Simulation summary

We ran DFT-PBEsol on Ba2CaSnTe4 in P2/m and found that its Hill-averaged shear modulus GH is 19.94 GPa, its polycrystalline Young's modulus (Hill) is 50.71 GPa, its νH is 0.272, its polycrystalline longitudinal sound velocity is 3.439 km/s and its transverse acoustic velocity vT in polycrystalline form is 1.925 km/s.
We ran PET-OMat-S (machine-learned potential) on Ta5Co in C2/m and found that its Hill-averaged shear modulus GH is 53.69 GPa, its polycrystalline Young's modulus (Hill) is 147.5 GPa, its νH is 0.374, its polycrystalline longitudinal sound velocity is 4.121 km/s, its transverse acoustic velocity vT in polycrystalline form is 1.849 km/s and its Debye temperature derived from elastic moduli is 241.6 K.